{"compound": "amorphous InGaZnO4 of low density (5.24 g/cm³)", "system": "Ga atom (bonded to 4 O; 2.46 Å from the defect) at interstitial H (charge -1; as a hydroxyl; nearest metals Ga at 2.5 Å, Zn at 2.5 Å, In at 2.7 Å, Zn at 3.0 Å and In at 3.1 Å)", "method": "DFT (r2SCAN)", "remark": "not checked against measurements; a learned potential made the glass; it may ionize in a larger cell; metals trap two of the electrons, and in HSE06 such forms are almost never as stable as charge +1; includes a lasting rearrangement of the glass; without the cell's charged background, about 0.2 eV higher per unit of positive charge; with the core hole its sign may differ", "initial-state Ga 1s binding-energy shift (relative to its element's mean in the defect-free film) [eV]": -0.05, "initial-state Ga 1s binding-energy shift (relative to the same atom without the defect) [eV]": 0.16}